Calculated properties

crystal & case & method & remark & κL at 300 K with 1 × 10¹⁷ defects/cm³ [W m⁻¹ K⁻¹] & lattice component of the thermal conductivity at 300 K with 1 × 10¹⁸ defects per cm³ [W m⁻¹ K⁻¹] & 300 K lattice thermal conductivity at a defect density of 1E19 cm-3 [W m⁻¹ K⁻¹] & κph (T = 300 K, N_def = 1 × 10²⁰ cm⁻³) [W m⁻¹ K⁻¹] \\
\hline
3C-SiC & Zr_C center, q = +2, Zr displaced from the lattice site on relaxation, similar to a vacancy–interstitial complex, without phonon–carrier scattering & r²SCAN + T-matrix and Boltzmann transport & this method missed its lab check on dopants that give free carriers; the defect's scattering is probably a little low; may not be converged in the phonon mesh & 500 & 466 & 335 & 158 \\